Within HISS, H-decorated B_Si near the (001) Si–HfO2 interface (in amorphous HfO2, 0.0 Å from interface 1, where the upper (001) face of Si meets HfO2) (remark: one site in one model; one charge is only metastable; the passivant doesn't stay bonded at the defect; the same calculation in HSE06 missed its lab check) is found to have a thermodynamic transition level ε(0/-1) relative to the Si valence band maximum of 2.50 eV and a thermodynamic transition level ε(0/-2) relative to the Si valence band maximum of 1.57 eV.

Within r²SCAN, a near-interface Si vacancy in SiO2/Si(111) (8.0 Å into the Si from interface 1, at a site bonded to 4 Si) (remark: one site in one model; the same calculation in HSE06 missed its lab check) is found to have a thermodynamic transition level ε(0/-2) relative to the Si valence band maximum of 0.62 eV.

interstitial oxygen near the interface between HfSiO4 and Si(001) (0.8 Å into the Si from interface 2, the lower (001) face of Si against HfSiO4, bonded to 2 Si at charge 0, bonded to 1 Hf + 1 Si at charge -2) was studied in TASK (remark: one site in one model; includes a wider rearrangement of the stack; the defect moves or rebonds away from this site; its depth differs with its charge; the same calculation in HSE06 missed its lab check), where its thermodynamic transition level ε(0/-2) relative to the Si valence band maximum equals 0.95 eV.

an O vacancy near the interface of ZrO2/SiO2 on Si(001) (4.7 Å into the amorphous ZrO2 from interface 3, the second interface of SiO2 with ZrO2, at a site bonded to 3 Zr) was studied in TASK (remark: one site in one model; a metastable level in HSE06; the glass itself may hold the carrier; not converged with the cell's size; the same calculation in HSE06 missed its lab check), where its thermodynamic transition level ε(0/-1) relative to the Si valence band maximum equals 0.91 eV.

Within HSE06, interstitial Si near the interface of Si4O5N2 on Si(001) (on the amorphous Si4O5N2 side of interface 1 at 0.3 Å, 1 N + 3 Si neighbours in the +2 state and 1 O + 2 Si in the -2 state) (remark: one site in one model; one charge is only metastable; includes a wider rearrangement of the stack; the defect moves or rebonds away from this site; this method missed its lab check) is found to have a thermodynamic transition level ε(0/-2) relative to the Si valence band maximum of 2.11 eV, a distance of the (0/-2) trap level below E_C of Si of -0.99 eV, a trap energy E_T − E_V for the 0/-2 transition, with respect to the a-Si4O5N2 valence band of 4.59 eV and a depth of the (0/-2) defect level below the conduction band edge of amorphous Si4O5N2 of 1.41 eV.

O_i near the interfaces of the Hf0.5Zr0.5O2/SiO2/Si(001) stack (1.5 Å into the amorphous SiO2 from interface 2, the first interface of SiO2 with Hf0.5Zr0.5O2, bonded to 1 O + 1 Si at charge 0, bonded to 2 Si at charge -2) was studied in r²SCAN (remark: one site in one model; one charge is only metastable; the defect moves or rebonds away from this site; not converged with the cell's size; its depth differs with its charge; the same calculation in HSE06 missed its lab check), where its thermodynamic transition level ε(-1/-2) relative to the Si valence band maximum equals -1.49 eV.

Within r²SCAN, an H-decorated V_Si near the Si3N4/Si(001) interface (depth in Si = 3.8 Å, relative to interface 1) (remark: one site in one model; one charge is only metastable; a broken-symmetry spin state; the same calculation in HSE06 missed its lab check) is found to have a thermodynamic transition level ε(-1/-2) relative to the Si valence band maximum of 0.88 eV.